Relaxed structures from a DFT study of P on C's site at the C core of the 90° Shockley partial in SiC (F-43m)

They can include metastable forms and reference structures, such as a clean host or a free molecule. Learned potentials proposed many of the starting structures, and made any amorphous part.

The defect in the dipole's cell (C287PSi288, charge +1), relaxed in r2SCAN:
576
Lattice="15.0888 -15.1411 0.0158 16.9147 15.1411 -0.0209 0 0 12.3218" pbc="T T T"
Si 17.457 -12.283 0.011
C 12.055 -10.412 0.01
Si 13.838 -9.777 0.009
C 8.451 -7.878 0.018
C 13.825 -7.882 0.006
Si 15.61 -7.256 0.006
C 15.646 -5.365 0.005
C 20.926 -5.384 0.006
Si 22.697 -4.788 0.022
Si 6.615 -4.687 0.013
Si 17.433 -4.739 0.003
C 22.752 -2.902 0.024
C 27.843 -2.912 0.007
C 6.53 -2.798 0.006
C 12.197 -2.824 0
C 17.539 -2.85 0.001
Si 2.879 -2.185 0.012
Si 14.035 -2.203 0.003
C 2.615 -0.304 0.032
C 14.293 -0.32 0.004
Si 0.81 0.327 0.004
Si 6.052 0.366 0.018
C 16.277 2.197 0
C 27.268 2.161 0.005
Si 18.091 2.795 0.014
Si 29.044 2.834 -0.007
Si 12.817 2.892 0.001
C 18.17 4.686 0.027
C 23.553 4.684 0.029
C 12.86 4.762 0.006
Si 19.968 5.343 0.007
Si 25.358 5.334 0.005
Si 14.618 5.367 0.013
C 9.334 7.241 -0.003
C 14.588 7.256 0.031
C 20.019 7.254 0.03
Si 11.092 7.853 0.02
Si 21.805 7.894 0.026
C 11.077 9.715 0.047
C 16.346 9.823 0.023
C 21.743 9.796 -0.002
Si 12.818 10.362 0.008
Si 18.134 10.424 0.004
C 18.031 12.305 -0.015
Si 14.464 12.919 -0.016
Si 10.912 0.498 0.139
Si 23.548 2.756 0.065
Si 24.52 -2.323 0.169
Si 16.279 7.978 0.206
C 25.055 -0.498 0.605
Si 8.812 0.505 1.167
C 26.588 -0.489 1.316
C 9.414 -2.73 1.449
C 13.052 -12.931 1.546
C 14.738 -10.405 1.548
C 20.029 -10.368 1.53
Si 16.506 -9.771 1.547
C 11.135 -7.884 1.547
C 16.492 -7.885 1.545
C 21.772 -7.884 1.537
Si 12.934 -7.253 1.548
Si 18.261 -7.253 1.544
C 12.969 -5.352 1.548
C 18.293 -5.372 1.543
C 7.558 -5.294 1.549
Si 20.066 -4.758 1.545
Si 9.376 -4.658 1.509
Si 14.775 -4.732 1.547
C 20.15 -2.874 1.54
C 14.881 -2.84 1.548
Si 11.341 -2.152 1.527
Si 16.698 -2.212 1.541
C 22.172 -0.384 1.49
C 16.938 -0.326 1.529
Si 18.766 0.292 1.504
Si 30.171 0.319 1.512
C 3.259 2.23 1.533
C 13.646 2.218 1.541
C 18.97 2.177 1.541
C 8.445 2.318 1.466
Si 15.423 2.84 1.542
Si 20.802 2.796 1.537
Si 4.981 2.905 1.517
Si 10.195 2.945 1.525
C 15.493 4.733 1.544
C 20.852 4.706 1.546
C 26.246 4.669 1.539
C 10.214 4.793 1.539
Si 6.693 5.4 1.507
Si 11.978 5.378 1.548
C 19.043 9.791 1.538
Si 20.829 10.437 1.538
C 15.362 12.304 1.532
Si 17.108 12.941 1.526
C 16.886 14.827 1.518
Si 14.814 -12.292 1.55
Si 11.135 -9.8 1.552
Si 23.539 -7.294 1.55
Si 7.564 -7.227 1.565
C 23.539 -5.447 1.558
Si 25.285 -4.836 1.625
C 3.826 -2.81 1.555
Si 21.923 -2.275 1.553
Si 26.96 -2.324 1.555
Si 5.614 -2.14 1.569
C 5.336 -0.255 1.613
C 11.756 -0.299 1.589
Si 3.481 0.347 1.564
Si 13.499 0.324 1.559
Si 26.271 2.731 1.552
Si 22.665 5.327 1.571
Si 17.269 5.356 1.552
C 11.964 7.243 1.565
C 17.291 7.259 1.588
C 22.69 7.253 1.561
Si 13.705 7.878 1.572
Si 19.081 7.901 1.552
C 13.704 9.757 1.555
Si 15.442 10.435 1.562
C 25.261 -2.993 1.714
C 24.385 2.108 1.656
Si 23.92 0.233 1.869
C 9.092 -0.276 2.893
Si 8.605 -2.102 3.022
C 29.274 -0.326 3.012
Si 21.342 0.263 3.02
Si 27.398 0.272 2.964
Si 7.575 2.946 3.015
C 7.576 4.8 3.042
C 15.714 -12.924 3.089
Si 17.464 -12.285 3.092
C 12.052 -10.419 3.088
C 17.394 -10.402 3.087
Si 13.836 -9.78 3.087
Si 19.148 -9.761 3.081
C 8.453 -7.882 3.099
C 13.826 -7.886 3.086
C 19.13 -7.89 3.082
Si 15.61 -7.257 3.085
Si 20.891 -7.277 3.079
Si 10.246 -7.228 3.085
C 15.648 -5.368 3.084
C 20.902 -5.42 3.084
C 10.262 -5.3 3.071
Si 22.665 -4.847 3.091
Si 12.086 -4.703 3.087
Si 17.433 -4.74 3.083
Si 6.659 -4.633 3.094
C 22.675 -3.021 3.089
C 17.537 -2.853 3.081
C 27.843 -2.896 3.104
C 12.167 -2.805 3.096
C 6.648 -2.668 3.092
Si 2.867 -2.194 3.089
Si 14.026 -2.194 3.091
Si 19.327 -2.233 3.079
C 2.622 -0.306 3.087
C 14.297 -0.309 3.112
C 19.55 -0.346 3.06
Si 0.822 0.328 3.071
Si 10.864 0.346 3.091
Si 16.105 0.317 3.086
C 11.013 2.237 3.06
C 16.286 2.208 3.078
C 21.663 2.153 3.098
C 27.243 2.168 3.065
C 5.82 2.351 3.068
Si 18.089 2.83 3.076
Si 29.033 2.824 3.06
Si 12.786 2.852 3.077
C 12.843 4.735 3.084
C 18.163 4.73 3.08
C 23.551 4.681 3.13
Si 25.359 5.33 3.087
Si 9.335 5.398 3.074
Si 14.611 5.361 3.086
Si 19.962 5.355 3.084
C 14.62 7.247 3.09
C 9.327 7.251 3.085
C 19.983 7.263 3.082
Si 11.088 7.849 3.108
Si 16.388 7.887 3.114
Si 21.782 7.908 3.088
C 11.082 9.702 3.131
C 16.354 9.777 3.082
C 21.766 9.83 3.076
Si 12.813 10.367 3.099
Si 18.122 10.413 3.078
C 18.024 12.299 3.065
Si 14.456 12.934 3.061
Si 6.013 0.502 3.216
Si 23.538 2.756 3.186
Si 24.354 -2.347 3.266
C 23.844 -0.513 3.731
Si 8.105 0.51 4.25
C 22.306 -0.505 4.405
C 26.731 -0.375 4.548
C 8.436 2.32 4.549
C 13.038 -12.932 4.622
Si 14.809 -12.297 4.628
C 14.735 -10.408 4.628
C 20.026 -10.365 4.63
Si 11.154 -9.778 4.629
Si 16.504 -9.774 4.627
C 11.147 -7.871 4.623
C 16.489 -7.889 4.626
C 21.771 -7.883 4.621
Si 18.258 -7.258 4.623
Si 23.535 -7.284 4.638
Si 7.553 -7.229 4.637
Si 12.941 -7.247 4.625
C 12.975 -5.351 4.622
C 18.288 -5.38 4.624
C 23.538 -5.429 4.645
C 7.553 -5.299 4.633
Si 20.06 -4.773 4.623
Si 9.37 -4.661 4.623
Si 14.778 -4.732 4.624
C 20.137 -2.901 4.621
C 3.807 -2.831 4.623
C 14.888 -2.842 4.624
C 9.405 -2.733 4.619
Si 21.906 -2.333 4.612
Si 26.952 -2.265 4.632
Si 16.7 -2.21 4.621
Si 5.577 -2.143 4.628
C 16.941 -0.323 4.621
Si 3.418 0.337 4.646
Si 13.436 0.337 4.647
Si 18.744 0.305 4.603
Si 30.151 0.319 4.57
C 3.252 2.229 4.622
C 13.635 2.221 4.62
C 18.952 2.198 4.617
Si 15.421 2.842 4.617
Si 20.779 2.815 4.621
Si 26.341 2.81 4.637
Si 4.976 2.909 4.62
Si 10.191 2.9 4.598
C 15.493 4.734 4.621
C 20.843 4.718 4.627
C 26.283 4.714 4.622
C 10.211 4.766 4.609
Si 22.653 5.34 4.649
Si 6.694 5.398 4.593
Si 11.976 5.37 4.626
Si 17.275 5.358 4.619
C 11.976 7.237 4.638
C 17.293 7.252 4.62
C 22.671 7.259 4.63
Si 13.731 7.872 4.627
Si 19.075 7.888 4.62
C 13.708 9.747 4.627
C 19.037 9.781 4.613
Si 15.451 10.409 4.616
Si 20.818 10.425 4.614
C 15.364 12.295 4.602
Si 17.107 12.939 4.602
C 16.886 14.828 4.584
Si 25.291 -4.823 4.684
C 25.274 -2.972 4.74
Si 11.298 -2.154 4.651
C 5.161 -0.283 4.682
C 11.576 -0.269 4.694
C 24.56 2.143 4.741
Si 24.987 0.26 4.953
C 7.824 -0.284 5.96
Si 21.516 0.254 6.047
C 10.277 -5.326 6.15
Si 8.322 -2.136 6.093
C 19.638 -0.349 6.099
C 29.357 -0.329 6.124
Si 27.564 0.27 6.081
C 21.694 2.155 6.136
C 5.871 2.255 6.144
Si 7.584 2.933 6.101
C 7.575 4.788 6.128
Si 9.337 5.386 6.147
Si 16.392 7.893 6.128
Si 18.125 10.416 6.149
C 18.028 12.302 6.145
Si 14.461 12.924 6.138
C 15.707 -12.924 6.17
Si 17.457 -12.284 6.172
C 12.056 -10.412 6.171
C 17.393 -10.398 6.168
Si 13.838 -9.776 6.17
Si 19.146 -9.744 6.163
C 8.453 -7.879 6.174
C 13.826 -7.882 6.167
C 19.135 -7.872 6.164
Si 15.61 -7.255 6.167
Si 20.902 -7.258 6.162
Si 10.25 -7.238 6.163
C 15.647 -5.365 6.166
C 20.926 -5.385 6.167
Si 22.696 -4.788 6.184
Si 6.607 -4.691 6.171
Si 12.095 -4.715 6.162
Si 17.434 -4.739 6.164
C 22.751 -2.902 6.185
C 27.84 -2.91 6.166
C 6.526 -2.802 6.167
C 12.198 -2.823 6.161
C 17.54 -2.85 6.161
Si 2.875 -2.191 6.171
Si 14.036 -2.2 6.163
Si 19.339 -2.231 6.151
C 2.614 -0.307 6.193
C 14.295 -0.315 6.164
Si 0.81 0.327 6.164
Si 16.093 0.316 6.151
Si 6.05 0.362 6.177
C 16.279 2.208 6.158
C 27.268 2.162 6.166
C 11.069 2.346 6.153
Si 18.082 2.832 6.152
Si 23.549 2.755 6.225
Si 29.044 2.834 6.155
Si 12.821 2.896 6.16
C 18.157 4.728 6.16
C 23.554 4.682 6.188
C 12.863 4.764 6.166
Si 25.358 5.334 6.164
Si 14.623 5.376 6.159
Si 19.955 5.352 6.164
C 9.328 7.241 6.156
C 14.628 7.258 6.162
C 19.972 7.252 6.162
Si 11.084 7.854 6.175
Si 21.766 7.89 6.164
C 11.073 9.717 6.206
C 16.357 9.781 6.151
C 21.734 9.79 6.157
Si 12.814 10.364 6.162
Si 24.519 -2.322 6.331
Si 10.913 0.5 6.298
C 25.054 -0.498 6.766
Si 8.812 0.505 7.326
C 26.588 -0.489 7.477
C 9.414 -2.73 7.609
C 8.445 2.317 7.626
C 13.052 -12.931 7.707
Si 14.814 -12.292 7.711
C 14.738 -10.405 7.709
C 20.029 -10.368 7.691
Si 11.135 -9.8 7.712
Si 16.506 -9.771 7.708
C 11.135 -7.884 7.707
C 16.492 -7.885 7.706
C 21.772 -7.884 7.699
Si 12.934 -7.253 7.708
Si 18.261 -7.253 7.705
Si 23.539 -7.294 7.711
Si 7.564 -7.227 7.714
C 12.969 -5.352 7.708
C 18.292 -5.372 7.704
C 23.539 -5.447 7.72
C 7.558 -5.294 7.706
Si 20.066 -4.758 7.706
Si 9.376 -4.658 7.668
Si 14.775 -4.732 7.706
C 20.15 -2.874 7.7
C 3.826 -2.81 7.716
C 14.881 -2.84 7.708
Si 21.923 -2.275 7.715
Si 26.96 -2.324 7.715
Si 11.341 -2.152 7.687
Si 16.698 -2.212 7.699
Si 5.614 -2.14 7.728
C 22.172 -0.384 7.65
C 11.756 -0.299 7.75
C 16.938 -0.326 7.685
Si 3.48 0.347 7.724
Si 13.499 0.324 7.719
Si 18.766 0.292 7.653
Si 30.171 0.319 7.672
C 3.259 2.23 7.694
C 13.646 2.218 7.702
C 18.97 2.178 7.677
Si 26.271 2.731 7.713
Si 15.423 2.84 7.699
Si 20.802 2.796 7.691
Si 4.981 2.905 7.677
Si 10.195 2.944 7.684
C 15.493 4.733 7.701
C 20.852 4.707 7.7
C 26.246 4.67 7.7
C 10.214 4.793 7.698
Si 22.665 5.328 7.725
Si 6.693 5.4 7.668
Si 11.978 5.378 7.702
Si 17.269 5.355 7.691
C 11.964 7.242 7.709
C 17.291 7.259 7.655
C 22.691 7.253 7.698
Si 13.704 7.878 7.683
Si 19.081 7.901 7.69
C 13.704 9.756 7.703
C 19.043 9.791 7.694
Si 15.442 10.434 7.672
Si 20.829 10.438 7.693
C 15.362 12.303 7.676
Si 17.108 12.941 7.682
C 16.886 14.827 7.679
Si 25.285 -4.836 7.785
C 5.336 -0.255 7.774
C 24.385 2.108 7.817
C 25.261 -2.993 7.876
Si 23.92 0.232 8.031
Si 16.273 7.971 9.035
C 9.092 -0.276 9.053
Si 27.399 0.27 9.124
C 15.714 -12.924 9.25
C 12.052 -10.419 9.25
C 17.394 -10.402 9.248
Si 13.836 -9.781 9.248
Si 19.148 -9.761 9.242
C 13.825 -7.886 9.247
C 19.13 -7.89 9.244
Si 15.609 -7.257 9.246
Si 20.892 -7.276 9.241
Si 10.245 -7.228 9.244
C 15.647 -5.368 9.245
C 20.903 -5.419 9.246
C 10.262 -5.3 9.231
Si 12.086 -4.704 9.247
Si 17.432 -4.74 9.244
C 17.536 -2.853 9.241
Si 2.871 -2.188 9.248
Si 19.326 -2.232 9.238
Si 8.607 -2.101 9.181
C 2.623 -0.303 9.248
C 19.548 -0.344 9.216
C 29.275 -0.329 9.172
Si 0.822 0.329 9.231
Si 16.104 0.307 9.244
Si 21.341 0.263 9.179
C 11.011 2.236 9.22
C 16.285 2.198 9.236
C 27.243 2.167 9.226
C 5.82 2.353 9.229
Si 12.782 2.848 9.235
Si 18.098 2.793 9.214
Si 29.033 2.823 9.221
Si 7.575 2.947 9.175
C 12.84 4.733 9.243
C 18.176 4.687 9.212
C 7.577 4.801 9.203
Si 19.975 5.346 9.241
Si 25.359 5.331 9.247
Si 9.337 5.398 9.234
Si 14.607 5.352 9.232
C 14.581 7.245 9.221
C 9.332 7.251 9.244
C 20.03 7.266 9.213
Si 21.821 7.912 9.227
C 16.342 9.818 9.211
C 21.776 9.837 9.234
Si 18.131 10.421 9.223
C 18.026 12.302 9.225
Si 14.459 12.929 9.215
Si 17.464 -12.284 9.253
C 8.451 -7.881 9.256
Si 22.666 -4.847 9.253
Si 6.668 -4.628 9.252
C 22.675 -3.021 9.251
C 27.846 -2.899 9.263
C 12.167 -2.806 9.257
C 6.653 -2.663 9.252
Si 14.026 -2.197 9.25
C 14.296 -0.313 9.272
Si 10.863 0.345 9.252
C 21.66 2.154 9.256
Si 23.537 2.757 9.346
C 23.55 4.683 9.289
Si 11.095 7.848 9.262
C 11.087 9.7 9.29
Si 12.817 10.365 9.252
Si 24.354 -2.347 9.428
Si 6.015 0.505 9.375
C 23.843 -0.513 9.893
Si 8.106 0.511 10.41
C 22.305 -0.504 10.566
C 26.732 -0.377 10.709
Si 30.151 0.316 10.731
C 8.435 2.321 10.71
C 16.888 14.828 10.745
C 13.038 -12.935 10.783
Si 14.808 -12.297 10.789
C 14.734 -10.408 10.789
C 20.028 -10.364 10.791
Si 11.153 -9.778 10.79
Si 16.504 -9.774 10.788
C 11.144 -7.871 10.784
C 16.489 -7.888 10.787
C 21.775 -7.882 10.782
Si 18.258 -7.257 10.784
Si 23.54 -7.284 10.799
Si 7.561 -7.227 10.798
Si 12.939 -7.248 10.786
C 12.974 -5.352 10.783
C 18.287 -5.379 10.785
C 23.542 -5.43 10.806
C 7.557 -5.297 10.793
Si 20.06 -4.772 10.784
Si 25.295 -4.825 10.844
Si 9.373 -4.66 10.784
Si 14.778 -4.733 10.785
C 20.136 -2.898 10.782
C 3.82 -2.81 10.784
C 14.887 -2.844 10.785
C 9.406 -2.733 10.78
Si 21.905 -2.332 10.773
Si 26.955 -2.268 10.793
Si 11.297 -2.156 10.812
Si 16.699 -2.214 10.782
Si 5.588 -2.13 10.789
C 5.166 -0.274 10.843
C 16.94 -0.327 10.782
Si 3.42 0.34 10.807
Si 13.429 0.325 10.808
Si 18.744 0.297 10.764
C 3.252 2.231 10.783
C 13.621 2.204 10.781
C 18.951 2.191 10.778
Si 15.4 2.801 10.778
Si 20.78 2.81 10.782
Si 26.341 2.81 10.798
Si 4.977 2.911 10.781
Si 10.19 2.9 10.759
C 15.46 4.688 10.782
C 20.845 4.717 10.788
C 26.282 4.714 10.783
C 10.212 4.766 10.77
Si 17.271 5.102 10.779
Si 22.659 5.341 10.81
Si 6.695 5.399 10.754
Si 11.976 5.369 10.787
C 11.979 7.235 10.799
P 17.295 7.253 10.781
C 22.68 7.263 10.791
Si 13.728 7.877 10.788
Si 19.32 7.974 10.781
C 13.711 9.746 10.788
C 19.068 9.824 10.774
Si 15.446 10.414 10.776
Si 20.85 10.46 10.774
C 15.367 12.295 10.763
Si 17.109 12.94 10.763
C 25.276 -2.974 10.901
C 11.572 -0.273 10.856
C 24.558 2.143 10.902
Si 24.987 0.26 11.114
C 7.826 -0.282 12.121
Si 21.515 0.254 12.21
Si 27.564 0.269 12.242
C 15.708 -12.924 12.331
C 17.394 -10.397 12.329
Si 19.146 -9.744 12.324
C 19.135 -7.871 12.324
Si 20.903 -7.257 12.322
Si 10.25 -7.237 12.326
C 10.277 -5.326 12.312
Si 12.095 -4.715 12.323
Si 19.338 -2.23 12.314
Si 8.326 -2.134 12.254
C 19.636 -0.347 12.265
C 29.358 -0.333 12.287
Si 16.092 0.307 12.315
C 21.692 2.155 12.299
C 5.872 2.258 12.306
C 11.066 2.345 12.315
Si 7.585 2.934 12.263
C 7.576 4.789 12.289
Si 9.339 5.386 12.309
